Compound; Case; Theory; Remark; Activation energy [eV]
(111) surface of silicon with one Cl atop every top-layer Si atom; "etch step (*Si)2SiCl2 → the surface without it + SiCl2(g) (SiCl2 leaving; once the site has reacted with 1 Cl2), 1.15 nm² cell"; r²SCAN+rVV10; "this method missed its lab check on barriers; a structure isn't fully relaxed; an adsorbed atom starts beneath the surface; includes the strain of a crowded layer; its electronic state is in doubt"; 1.02